Task: estimate the r²SCAN+rVV10 result for CsZr$_2$AlSiTe$_2$ (I$\bar{4}$m2).
Answer: net moment 0.00 μB per atom

Task: estimate the r2SCAN result for Ta$_2$Ir$_2$GaAs (I$\bar{4}$2d).
Answer: net moment 0.00 μB per atom

Task: estimate the r2SCAN result for Ti3B20O6N20 (P1).
Answer: net moment 0.00 μB per atom

Q: What does r2SCAN give for Ca3YbLu2Nb2O12 (P1)?
A: The net moment is 0.00 μB per atom.

Q: What does r2SCAN give for Li$_2$MgCl$_4$ (Fd$\bar{3}$m)?
A: The net moment is 0.00 μB per atom.

Task: estimate the r2SCAN result for W$_3$Ni$_2$N (P4$_1$32).
Answer: net moment 0.00 μB per atom

Q: What does r2SCAN give for Ba$_4$Zn$_4$Ge$_{19}$ (I$\bar{4}$3m)?
A: The net moment is 0.00 μB per atom.

Q: What does r2SCAN give for HfTi$_2$Al (Cmcm) (remark: the magnetic order is undecided)?
A: The net moment is 0.00 μB per atom.

Q: What does r2SCAN give for Na$_{16}$W$_7$TeO$_{32}$ (P$\bar{4}$3m)?
A: The net moment is 0.00 μB per atom.

Q: What does r²SCANh give for Ga16Al15Ge2As31 (R3m)?
A: The net moment is 0.00 μB per atom.

Q: What does r²SCAN+rVV10 give for LaCu$_3$ (Cmcm)?
A: The net moment is 0.00 μB per atom.

Task: estimate the HSE06 result for Rb2Zn3Se4 (Ibam).
Answer: net moment 0.00 μB per atom